First-principles data

Within B1WC, CsRbPtH4 (I-4m2) is found to have a calculated E_gap of 3.63 eV.
Within BLYP, La2SnN2Se2 (I4/mmm, tetragonal) is found to have a calculated E_gap of 0.28 eV.
SrCu6As2 (P4/mmm, tetragonal) was studied in hybrid DFT (HSE06), where its calculated E_gap equals 0.00 eV.
Within hybrid DFT (HSE06), NaBe2Zn2P3 (R3m) (R3m order with 50% unlike pairs) is found to have a calculated E_gap of 0.96 eV.
CoPt2Pd5 (I4/mmm) was studied in MS0, where its calculated E_gap equals 0.00 eV.
Ag2SiSeTe2 (Cmc21) (-1.6% biaxial strain in the (100) plane) was studied in hybrid DFT (HSE06), where its calculated E_gap equals 1.29 eV.
Within rSCAN, CuZnHgBSe4 (I-4, tetragonal) (+1% [100] uniaxial strain) is found to have a calculated E_gap of 0.52 eV.
Within hybrid DFT (HSE06), RbInBiH (P3m1, trigonal) is found to have a calculated E_gap of 0.43 eV.
CsSrP (P4/nmm, tetragonal) was studied in B3LYP, where its calculated E_gap equals 2.31 eV.
Within MGGAC, WTi2IrO8 (Cmm2, orthorhombic) (uniaxial strain ∥ [001]: +1.5%, transverse dimensions constant) is found to have a calculated E_gap of 0.00 eV.
Within LAK, ZrCoNiZn (F222) (+3% biaxial strain in the (110) plane) is found to have a calculated E_gap of 0.00 eV.
Within DFT (r2SCAN), CoIrSb2O8 (P-1, triclinic) (ε_biax = +1.5% in the (010) plane, all other strains zero) is found to have a calculated E_gap of 0.00 eV.